{"formula": "pristine (10-10) facet of β-phase Si3N4", "case": "surface N atom (bonded to 3 Si; 2.0 Å below the adsorbate-free surface's top heavy atom; one of 2 alike) beside reacted AlMe3 (split into CH3Al (on N) and 2 × CH3 (on Si)), coverage 0.76 per nm²", "xc": "r2SCAN+rVV10", "remark": "other products may be lower", "smallest bonded N–Si distance [Å]": 1.74, "maximum N–Si bond length [Å]": 1.77}